DFT results

At the DFT (r2SCAN) level, Sr2MgWO6 (Fm-3m) shows a lattice constant a of 7.921 Å, a density ρ of 6.406 g/cm^3, an average distance from each atom to its closest neighbor of 2.109 Å, a minimum first-shell coordination distance d_min of O of 1.921 Å and a longest O–neighbour distance in the first coordination sphere of 2.040 Å.
According to DFT-PBEsol, NbNiGe2Si2 (F222) has a calculated electronic band gap of 0.00 eV.
According to DFT-PBEsol, HZO (HfZrO4) (P21/m) (biaxially strained by +1% in the (001) plane) has a lattice constant a of 5.205 Å, a unit cell dimension b of 3.606 Å, a c lattice constant of 7.082 Å, a density ρ of 8.338 g/cm^3, an average distance from each atom to its closest neighbor of 2.059 Å and a minimum first-shell coordination distance d_min of Hf of 2.047 Å.
According to DFT-PBEsol, CuAuSn8 (C222) has a ΔE_f of -0.07 eV per atom.
According to rigid-ion Morse (force field), MgZn5O6 (Cm) has a shear modulus (VRH average) of 37.55 GPa, a Hill-averaged Young's modulus of 103.7 GPa, a Voigt-Reuss-Hill Poisson ratio ν_VRH of 0.381, a longitudinal sound speed in the polycrystalline material of 6.071 km s⁻¹, a transverse wave speed c_T in a polycrystalline solid of 2.664 km s⁻¹ and a Debye temperature (elastic) of 394.5 K.
At the DFT (LDA) level, SnSi2O6 (C2) (biaxially strained by +2.4% in the (100) plane) shows a calculated electronic band gap of 3.24 eV.
According to DFT-PBEsol, Ni6GaAl (P4/mmm) (biaxially strained by +1.5% in the (001) plane) has a magnetization M of 0.17 μB/atom.
According to DFT (r2SCAN), SrGeSe3 (R32) has a ΔE_f of -0.78 eV per atom.